{"compound": "hydroxylated β-Ga2O3(010) surface with 5.8 terminal and 5.8 bridging OH groups per nm²", "system": "surface Ga atom (bonded to 5 O, and to N of the adsorbate; 1.7 Å below the adsorbate-free surface's top heavy atom) beside the adsorbed product of the step O-H* + Ti(NMe2)4 → O-Ti(NMe2)3* + HNMe2, surface concentration Γ = 0.73 nm⁻²", "method": "PBEsol ΔSCF on r²SCAN+rVV10 geometries", "remark": "its lab check passed, but had no case like this; its calibration, in a metal, may not carry over; the product may have lower forms", "E_B(Ga 2p3/2) (adsorbate-free surface E_vac = 0, calibrated to one experimental line) [eV]": 1121.84}